crystal; symmetry; system; theory; remark; result
tetragonal AlNbO6Pb2; No. 87; -; PBEsol; -; "arithmetic mean of the Voigt and Reuss shear moduli 92.55 GPa; E_Hill 237.9 GPa; C11 316.6 GPa; C12 101.6 GPa; C13 135.3 GPa"
Mn3NiN; P-4m2; -; MACE-MPA-0 (machine-learned potential); doubtful; "arithmetic mean of the Voigt and Reuss shear moduli 98.43 GPa; E_Hill 226.4 GPa; highest zone-center phonon frequency of the computed cell 701.7 cm^-1; Poisson's ratio νH in the Hill approximation 0.150; longitudinal wave speed cL in a polycrystal 5.658 km/s; shear sound speed (polycrystalline) 3.631 km/s"
tetragonal ordered Ba0.5Sr0.5Cl2; No. 123; 1:1 superlattice; PET-MAD-S 1.6 (machine-learned potential); -; "arithmetic mean of the Voigt and Reuss shear moduli 13.53 GPa; E_Hill 36.00 GPa; Poisson's ratio νH in the Hill approximation 0.331; longitudinal wave speed cL in a polycrystal 4.018 km/s; shear sound speed (polycrystalline) 2.021 km/s; Debye characteristic temperature from elastic data 215.6 K"
orthorhombic GeHf2O8Pb; No. 35; -; PET-OMat-S (machine-learned potential); -; "arithmetic mean of the Voigt and Reuss shear moduli 81.95 GPa; E_Hill 213.5 GPa; Poisson's ratio νH in the Hill approximation 0.302; longitudinal wave speed cL in a polycrystal 5.825 km/s; shear sound speed (polycrystalline) 3.100 km/s; Debye characteristic temperature from elastic data 445.4 K"
Y2NiGe; Amm2; -; PET-OMat-S (machine-learned potential); -; "arithmetic mean of the Voigt and Reuss shear moduli 36.30 GPa; E_Hill 94.18 GPa; Poisson's ratio νH in the Hill approximation 0.297; longitudinal wave speed cL in a polycrystal 4.615 km/s; shear sound speed (polycrystalline) 2.478 km/s; Debye characteristic temperature from elastic data 295.3 K"
hexagonal GaNi2Si; No. 194; -; MACE-MPA-0 (machine-learned potential); -; "arithmetic mean of the Voigt and Reuss shear moduli 31.09 GPa; E_Hill 87.33 GPa; C11 235.7 GPa; C12 101.9 GPa; C13 92.33 GPa; C33 338.4 GPa"
rock-salt lanthanum phosphide; No. 225; -; PET-OMAD-S (machine-learned potential); -; "arithmetic mean of the Voigt and Reuss shear moduli 20.14 GPa; E_Hill 54.96 GPa; C11 151.6 GPa; C12 25.64 GPa; C44 7.02 GPa; Poisson's ratio νH in the Hill approximation 0.364"
rhombohedral C5Si3W2; No. 160; -; PET-OMAD-S (machine-learned potential); -; "arithmetic mean of the Voigt and Reuss shear moduli 92.78 GPa; E_Hill 245.2 GPa; C11 367.9 GPa; C12 142.0 GPa; C13 141.8 GPa; C33 492.3 GPa"